Simulation summary

According to scalar-relativistic LDA, the Lu + Au system (two neutral atoms in free space) (lowest-lying state found, unrestricted orbitals) (remark: unlike r2SCAN's) has a net number of unpaired spins (0.45 Å apart) of 0.00, a net number of unpaired spins (0.6 Å apart) of 2 and a net number of unpaired spins (1.5 Å apart) of 0.00.
According to RPBE on rescaled r2SCAN geometries, a freestanding (110) thin film (t = 1.41 nm) of niobium (Im-3m) (number of atomic layers N = 6) has a density of states at the Fermi level of 1.39 states/(eV atom).